Simulation summary

At the DFT (r2SCAN) level, Zr6C3N2 [C2/m] shows a closest atom–atom distance of 2.224 Å. According to hybrid DFT (HSE06), HfIrRhSn [I-4m2] has a bulk modulus B_0 of 216 GPa. At the MACE-MPA-0 (machine-learned potential) level, neutral nitrogen in an interstitial position (N_i) in PtRh3 [Pm-3m, No. 221] (32-atom supercell, Pt-rich conditions) shows an E_form of 1.4 eV. According to DFT (r2SCAN), In2MoSbO8 [Cmmm, No. 65] (remark: not the ground state) has a maximum local spin moment of 0.591 μB. According to PET-OMat-S (machine-learned potential), substitutional gallium on the carbon site (Ga_C) (site 1 of 3) in B4C [Cm, No. 8] (substitution level 1/12) has a substitutional energy of 2.8 eV. At the hybrid DFT (HSE06) level, the (100) surface plane of SnIn2Ti5 [I4/mmm, No. 139] (d_slab = 6.2 Å) shows a vacuum work function of 4.2 eV. According to SCAN, Zr5BN4 [I4/m, No. 87] has a DOS within ~0.4 eV of E_F of 0.270 states/eV per atom. According to SevenNet-l3i5+D3(BJ) (machine-learned potential), RbLiSnBr5Cl [P1] has an enthalpy of formation of -1.4 eV per atom. According to DFT-PBEsol, a (001)-oriented slab of Zr3As2 (approximately 10 Å thick, with Hf on the outermost Zr sites) has a mean NN distance of 2.688 Å, a distance between the outermost atomic planes of 8.845 Å and a nearest-neighbour distance from a substitution site to the rest of the slab of 2.684 Å. At the hybrid DFT (HSE06) level, the (001) surface plane of Sc2Te3 [Fddd, No. 70] (d_slab = 12.2 Å) shows a computed energy band gap of 1.3 eV. At the DFT (LDA) level, In substituting for Si (next to 6 Pd and 3 Sc) in ScHfPd4Si2 [Amm2] (1 in 8) shows a DOS within ~0.4 eV of E_F of 0.478 states/eV per atom. At the DFT-PBEsol level, AuMoV2 [P4/nmm, No. 129] shows a minimum optical phonon frequency ω_min at the Γ point (imaginary modes negative) of 61.38 cm^-1. According to DFT (r2SCAN), As substituting for Si in Y2Pd5Si2 [P4/mmm] (1 in 8) has a lattice constant a of 4.147 Å, a c-axis lattice parameter of 8.972 Å, an average distance from the dopant site to its 5 nearest neighbors of 2.491 Å and an atomic volume change ΔΩ/Ω_0 of 0.527 %. According to DFT (r2SCAN), the (001) surface plane of WV [P4/nmm, No. 129] (d_slab = 12.2 Å) has a mean NN distance of 2.596 Å, a film thickness measured between the outermost atomic centers of 10.25 Å and a closest atom–atom distance of 2.535 Å. At the DFT (r2SCAN) level, the (110) surface of Ta5WMo4 [P4/mmm] (4.5 Å film) shows a DOS within ~0.2 eV of E_F of 1.288 states/eV per atom. According to revTPSS, substitutional aluminum on the cobalt site (Al_Co) (6-fold site) in Co7Hf4Si6 [Im-3m, No. 229] (substitution level 1/14) has a DOS within ~0.4 eV of E_F of 0.584 states/eV per atom.